First-principles data

| compound | symmetry | case | method | remark | result |
|---|---|---|---|---|---|
| cubic Zr3TiO | Pm-3m, cubic | - | GGA-PBEsol | - | E_f -1.16 eV atom⁻¹ |
| tetragonal Mg3Ag4Al | I4/mmm, tetragonal | - | HSE | - | N(E) within ~0.2 eV of EF 0.200 states/eV per atom |
| trigonal SnSeO | P3_1, trigonal | (0001) in-plane biaxial strain of -0.5% | r²SCAN | - | out-of-plane strain normal to (0001) 0.336 % |
| triclinic HfTi3CN2 | P1, triclinic | - | GGA-PBEsol | - | mean atomic volume 11.4 Å^3/atom |
| orthorhombic Cu2GeSSe2 | Cmc2_1, orthorhombic | sheared by +2.25% between the [100] and [010] axes | PET-MAD-S 1.6 (machine-learned potential) | - | strain-induced change in total energy 0.892 meV per atom; shear stress σs 0.626 GPa |
| cubic NiZnC6N6 | Fm-3m, cubic | - | GGA-PBEsol | - | mean atomic volume 19.2 Å^3/atom |
| tetragonal MnAlPb | P4/nmm, tetragonal | - | DFT-LDA | doubtful | magnetocrystalline anisotropy energy (positive for an easy axis) 0.271 meV per atom; magnetocrystalline anisotropy energy density (positive for an easy axis) 2.513 MJ/m³; orbital moment m_orb of the most strongly magnetic element 0.048 μB |
| Ru3Pt2Ni | C2/m | - | MACE-MPA-0 (machine-learned potential) | without LO-TO splitting | highest optical phonon frequency at Γ 208 cm⁻¹ |